{"formula": "Sr24Ti7O40C", "sg": "I-4m2, No. 119", "xc": "r2SCANh", "density ρ [g/cc]": 4.81, "energy relative to competing phases [meV per atom]": 79}
{"formula": "CdMg16Sr7O24", "sg": "Fmm2, No. 42", "xc": "r2SCAN meta-GGA", "density ρ [g/cc]": 4.29, "energy relative to competing phases [meV per atom]": 88, "cohesion energy [eV per atom]": 5.09}
{"formula": "VMnBiO5", "sg": "P-1, No. 2", "xc": "r2SCAN meta-GGA", "density ρ [g/cc]": 5.86, "energy relative to competing phases [meV per atom]": -7, "cohesion energy [eV per atom]": 5.15}
{"formula": "ZnLi2GeO4", "sg": "Pc, No. 7", "xc": "r2SCAN meta-GGA", "density ρ [g/cc]": 4.14, "energy relative to competing phases [meV per atom]": -30, "cohesion energy [eV per atom]": 4.50}
{"formula": "Zr16HfPb15O48", "sg": "Cm, No. 8", "xc": "r2SCAN meta-GGA", "density ρ [g/cc]": 7.97, "cohesion energy [eV per atom]": 6.17, "N(EF) [per eV per atom]": 0.07}
{"formula": "GaPdTi6N2", "sg": "Amm2, No. 38", "xc": "r2SCAN meta-GGA", "density ρ [g/cc]": 5.99, "energy relative to competing phases [meV per atom]": 19, "cohesion energy [eV per atom]": 5.59, "N(EF) [per eV per atom]": 0.53}
{"formula": "Rh5B4", "sg": "P63/mmc", "xc": "r2SCAN meta-GGA", "density ρ [g/cc]": 9.57, "energy relative to competing phases [meV per atom]": -5, "cohesion energy [eV per atom]": 6.19, "N(EF) [per eV per atom]": 0.43, "measured": "density 9.6 g/cm³ (hexagonal, theoretical density from lattice)"}
{"formula": "CrSrO4", "sg": "P21/c, No. 14", "xc": "r2SCAN meta-GGA", "density ρ [g/cc]": 3.94, "energy relative to competing phases [meV per atom]": -164, "cohesion energy [eV per atom]": 5.33, "measured": "density 3.84 g/cm³ (monoclinic)"}
{"formula": "Ca5Rh", "sg": "Pnma", "xc": "r2SCAN meta-GGA", "density ρ [g/cc]": 2.44, "energy relative to competing phases [meV per atom]": -12, "cohesion energy [eV per atom]": 2.86, "N(EF) [per eV per atom]": 0.65}
{"formula": "Mo3Cs2O10", "sg": "C2/c, No. 15", "xc": "r2SCAN+U", "density ρ [g/cc]": 4.04, "energy relative to competing phases [meV per atom]": -9}
{"formula": "GaHg3Mg4", "sg": "P4/mmm, No. 123", "xc": "r2SCAN meta-GGA", "density ρ [g/cc]": 7.93, "energy relative to competing phases [meV per atom]": 17, "cohesion energy [eV per atom]": 1.58, "N(EF) [per eV per atom]": 0.30}
{"formula": "NiSc", "sg": "Pm-3m, No. 221", "xc": "r2SCAN+rVV10", "density ρ [g/cc]": 5.58, "energy relative to competing phases [meV per atom]": -49, "cohesion energy [eV per atom]": 5.02, "N(EF) [per eV per atom]": 0.65}
{"formula": "Nb3S2", "sg": "I4/mmm, No. 139", "xc": "r2SCAN+rVV10", "density ρ [g/cc]": 6.61, "energy relative to competing phases [meV per atom]": 69, "cohesion energy [eV per atom]": 6.18, "N(EF) [per eV per atom]": 0.41}
{"formula": "InMgCuTe3", "sg": "I-42d, No. 122", "xc": "r2SCAN+rVV10", "density ρ [g/cc]": 5.23, "energy relative to competing phases [meV per atom]": 17, "cohesion energy [eV per atom]": 3.23}
{"formula": "Ni2BiPbO6", "sg": "R3, No. 146", "xc": "r2SCAN meta-GGA", "density ρ [g/cc]": 8.85, "energy relative to competing phases [meV per atom]": 57, "cohesion energy [eV per atom]": 4.23, "N(EF) [per eV per atom]": 0.26}
{"formula": "Al2Zn3Te6", "sg": "R3, No. 146", "xc": "r2SCAN+rVV10", "density ρ [g/cc]": 5.15, "energy relative to competing phases [meV per atom]": 19, "cohesion energy [eV per atom]": 3.03}
{"formula": "SnNiCdO4", "sg": "Imma, No. 74", "xc": "r2SCAN meta-GGA", "density ρ [g/cc]": 6.69, "energy relative to competing phases [meV per atom]": 0, "cohesion energy [eV per atom]": 4.39}
{"formula": "Sc2Rh3In", "sg": "P-3m1", "xc": "r2SCAN meta-GGA", "density ρ [g/cc]": 8.66, "energy relative to competing phases [meV per atom]": 8, "cohesion energy [eV per atom]": 5.42, "N(EF) [per eV per atom]": 0.19}
{"formula": "Sn2Ni3Li5O10", "sg": "P1, No. 1", "xc": "r2SCAN+U", "density ρ [g/cc]": 5.36, "energy relative to competing phases [meV per atom]": 15}
{"formula": "ScCuAl", "sg": "Imma", "xc": "r2SCAN meta-GGA", "density ρ [g/cc]": 4.64, "energy relative to competing phases [meV per atom]": 36, "cohesion energy [eV per atom]": 4.29, "N(EF) [per eV per atom]": 0.77}
{"formula": "Zr3Sc2Ge4", "sg": "P21/c, No. 14", "xc": "r2SCAN meta-GGA", "density ρ [g/cc]": 6.13, "energy relative to competing phases [meV per atom]": 24, "cohesion energy [eV per atom]": 5.42, "N(EF) [per eV per atom]": 0.59}
{"formula": "Zr2Nb3Re", "sg": "R-3m", "xc": "r2SCAN meta-GGA", "density ρ [g/cc]": 9.22, "energy relative to competing phases [meV per atom]": 1, "cohesion energy [eV per atom]": 6.53, "N(EF) [per eV per atom]": 1.04}
{"formula": "La4Ba3O9", "sg": "R3, No. 146", "xc": "r2SCAN meta-GGA", "density ρ [g/cc]": 5.83, "energy relative to competing phases [meV per atom]": 55, "cohesion energy [eV per atom]": 6.26}
{"formula": "ScIn3N4", "sg": "Cm", "xc": "r2SCAN meta-GGA", "density ρ [g/cc]": 6.05, "energy relative to competing phases [meV per atom]": 80, "cohesion energy [eV per atom]": 4.34}
{"formula": "Y16BC7S8", "sg": "P-1", "xc": "HSE06 hybrid DFT", "density ρ [g/cc]": 4.83, "energy relative to competing phases [meV per atom]": 40}
{"formula": "Pb4SeS3", "sg": "R-3m", "xc": "r2SCAN+rVV10", "density ρ [g/cc]": 7.75, "energy relative to competing phases [meV per atom]": 4, "cohesion energy [eV per atom]": 3.71}
{"formula": "Ga2Rb2Se3", "sg": "C2/m, No. 12", "xc": "r2SCAN+rVV10", "density ρ [g/cc]": 4.41, "energy relative to competing phases [meV per atom]": 11, "cohesion energy [eV per atom]": 3.33}
{"formula": "Zr3Si", "sg": "P42/n", "xc": "r2SCAN+rVV10", "density ρ [g/cc]": 6.11, "energy relative to competing phases [meV per atom]": 27, "cohesion energy [eV per atom]": 6.30, "N(EF) [per eV per atom]": 1.01}
{"formula": "Al2PbO4", "sg": "Ama2, No. 40", "xc": "r2SCAN meta-GGA", "density ρ [g/cc]": 5.42, "energy relative to competing phases [meV per atom]": 6, "cohesion energy [eV per atom]": 5.77, "measured": "Al2PbO4 (P21): density 5640 kg/m³"}
{"formula": "Ni6FeTi", "sg": "P4/mmm, No. 123", "xc": "r2SCAN meta-GGA", "density ρ [g/cc]": 8.50, "energy relative to competing phases [meV per atom]": 36, "cohesion energy [eV per atom]": 4.92, "N(EF) [per eV per atom]": 0.59}
{"formula": "Ag3InF7", "sg": "C2/c", "xc": "r2SCAN+rVV10", "density ρ [g/cc]": 5.77, "energy relative to competing phases [meV per atom]": 65, "cohesion energy [eV per atom]": 3.45}
{"formula": "MnLaC", "sg": "P42/nnm, No. 134", "xc": "r2SCAN+rVV10", "density ρ [g/cc]": 6.00, "energy relative to competing phases [meV per atom]": 56, "cohesion energy [eV per atom]": 5.32, "N(EF) [per eV per atom]": 0.40}